DFT results

PET-OMAD-S (machine-learned potential) gives AuLiCu₂ (P4/mmm) a K_0 of 111 GPa.
DFT-r2SCAN predicts that Mg₃Zn₂STe₄ (Cm) (at the lattice parameters of Cd₃Zn₂STe₄) has a calculated electronic band gap of 2.2 eV.